DFT results

When Hg3GeS2F6 in P-3m1 is calculated with r²SCAN+rVV10, the average Bader charge of Hg is 0.78 e, the average Bader charge of Ge is 2.80 e, the average Bader charge of S is -0.29 e and the average Bader charge of F is -0.76 e.

We ran HSE06 on tungsten bronze Nb$_{5}$Ba$_{2}$NaO$_{15}$ in P4bm, tetragonal and found that its calculated smallest valence-to-conduction band separation at the same k-point is 4.06 eV and its calculated E$_{g}$^SOC is 4.01 eV. Measurements on Nb5Ba2NaO15 (Cmm2) find a smallest direct gap of 3.65 eV (single crystal, undoped polydomain crystal, grown from Na-poor composition, optical absorption) and a band gap of 3.47 eV (single crystal, indirect, undoped polydomain crystal, grown from Na-poor composition, optical absorption).

We ran r²SCAN shifted to the HSE06 gap on BiCuSF2 in Cmcm and found that its static index of refraction (electronic only) is 2.29, its ε$_{inf}$ is 5.24, its refractive index n (λ = 589 nm) is 2.43, its long-wavelength refractive-index anisotropy is 0.253, its 589 nm birefringence is 0.349 and its Abbe number is 11.

We ran r2SCAN on CuCaSr$_{2}$Ba in P4/mmm, tetragonal and found that its unscreened free-carrier plasma energy ħω_p is 2.59 eV, its minimum unscreened plasma energy over polarizations is 2.49 eV, its lowest plasmon energy is 4.26 eV, its spectral width of the transmission window above the plasmon is 0.00 eV, its Q$_{LSP}$ (−ε′/ε″) at 633 nm is 0.71 and its solar-weighted absorptance of an optically thick sample is 38 %.

We ran r2SCAN on AlZn$_{2}$Ca$_{2}$ in C2/m, monoclinic and found that its mean Ca Bader volume is 15.9 Å³, its mean Zn Bader volume is 31.5 Å³ and its mean Al Bader volume is 22.1 Å³.

We ran r2SCAN on In$_{8}$MgLa$_{2}$ in P4/mmm, tetragonal and found that its V$_{zz}$ at the La nucleus is -1.96 ×10²¹ V/m², its η$_{Q}$(La) is 0.00, its abs(C$_{Q}$) for La is 9.78 MHz, its maximum lanthanum nuclear quadrupole resonance (NQR) frequency is 2.10 MHz, its V$_{zz}$ at the Mg nucleus is -0.31 ×10²¹ V/m² and its η$_{Q}$(Mg) is 0.00.

We ran r2SCAN on HfNbIr6 in P4/mmm and found that its mean Hf Bader volume is 10.8 Å³, its mean Nb Bader volume is 11.0 Å³ and its mean Ir Bader volume is 16.4 Å³.

When Pa$_{4}$TlLi$_{3}$S$_{12}$ in Im$\bar{3}$, cubic is calculated with r2SCAN, the V/N is 24.4 Å³/atom.

When Ga$_{6}$InCa in Pmm2, orthorhombic is calculated with r2SCAN, the ε″ (interband, 0.5 eV) is 118, the ε″ (interband, 0.75 eV) is 89, the ε″ (interband, 1 eV) is 89, the ε″ (interband, 1.25 eV) is 61, the ε″ (interband, 1.5 eV) is 49 and the ε″ (interband, 2 eV) is 32.

We ran r²SCAN+U on FeMgAg$_{2}$F$_{7}$ in Imma, orthorhombic and found that its band gap pressure coefficient is -47.6 meV/GPa, its calculated band-gap deformation potential dE_g/d ln V is 3.78 eV, its calculated dE_g^dir/d ln V is 4.08 eV, its fractional change in magnetic moment per fractional change in volume is 0.02 and its bulk modulus of elasticity is 79.4 GPa.

When Cs$_{2}$CeB$_{2}$O$_{6}$ in R$\bar{3}$m, rhombohedral is calculated with r2SCAN, the V$_{zz}$ at the B nucleus is 2.62 ×10²¹ V/m², the η$_{Q}$(B) is 0.00, the abs(C$_{Q}$) for B is 2.57 MHz, the maximum boron nuclear quadrupole resonance (NQR) frequency is 1.29 MHz, the V$_{zz}$ at the O nucleus is -5.86 ×10²¹ V/m² and the η$_{Q}$(O) is 0.70.

When Sn$_{7}$Pd$_{4}$La$_{3}$ in C2/m, monoclinic is calculated with r2SCAN, the number of electrons in occupied 5s states per Sn atom is 1.4, the band center ε_5s − E$_{F}$ of occupied Sn states is -7.43 eV, the number of electrons in occupied 5p states per Sn atom is 2.6 and the band center ε_5p − E$_{F}$ of occupied Sn states is -2.89 eV.

When Pt$_{4}$Sc$_{3}$Ca in P4/mmm, tetragonal is calculated with r2SCAN, the formation energy from the elements is -1.20 eV atom⁻¹.

When GdRh in Pm-3m is calculated with r2SCAN, the shear modulus G is 32.8 GPa, the Young's modulus is 89.5 GPa, the Poisson ratio is 0.36, the volumetric mass density is 10.5 g/cm³, the bulk modulus of elasticity is 109 GPa and the universal elastic anisotropy index is 0.02.

We ran HSE06 on SnY$_{4}$GeC in Cmcm, orthorhombic and found that its calculated electronic band gap is 0.00 eV.

When Pr2Co12P7 in P-6 is calculated with r2SCAN, the V/N is 12.4 Å³/atom.